Simulation summary

[r2SCAN+rVV10] Bi2Sn3Te6 in R-3m: theoretical density = 6.97 g/cm³, energy relative to competing phases = 0 meV/atom, cohesive energy = 3.02 eV atom⁻¹
[r2SCAN+D4] Cd3I2 in Fddd: theoretical density = 5.27 g/cm³, energy relative to competing phases = 167 meV/atom
[r2SCAN+rVV10] In7Te in Fm-3m: theoretical density = 7.10 g/cm³, energy relative to competing phases = 91 meV/atom, cohesive energy = 2.65 eV atom⁻¹, DOS at E_F = 0.38 per eV per atom
[DFT (r2SCAN)] Nb4NiGa in P4/mcc: theoretical density = 8.46 g/cm³, energy relative to competing phases = 28 meV/atom, cohesive energy = 5.78 eV atom⁻¹, DOS at E_F = 0.76 per eV per atom